First-principles data

clean GaN(10-10) surface, ordered monolayer of the sulfonic acid C10H5F17O3S (R-SO3H → RSO3* + H*, R = 1H,1H,2H,2H-perfluorodecyl, H* on a surface anion), packing density 3.04 molecules/nm², 1 per supercell | rev-vdW-DF2 (remark: not checked against measurements) | monolayer formation energy per molecule from the uncoated substrate and the vapor (negative values favorable) -4.48 eV | reaction energy per unit area relative to the uncoated surface and gas-phase molecules (negative = favorable) -13.6 eV/nm²
bare SnO2(110) in the rutile structure, ordered monolayer of the phosphonic acid C11H26NO3P (R-PO(OH)2 → RPO3H* + H*, R = 11-aminoundecyl, H* on a surface anion), packing density 4.66 molecules/nm², 2 per supercell | r2SCAN+rVV10 on rev-vdW-DF2 geometries (remark: not checked against measurements; sensitive to the slab's thickness; not every molecule is bonded to the surface; a proton has passed between the heads, so the equation gives their average form) | monolayer formation energy per molecule from the uncoated substrate and the vapor (negative values favorable) -3.85 eV